DFT results

Task: estimate the r2SCAN result for La5Pb3 in P63/mcm.
Answer: equilibrium crystal shape (ECS) elongation 1, ECS flatness 1.13, relative area of the most exposed facet family in the Wulff construction 38 %, ⟨γ⟩_Wulff 0.79 J/m2, formation energy E$_f$ of 5 nm NPs -0.529 eV per atom and sphericity of the Wulff shape 0.95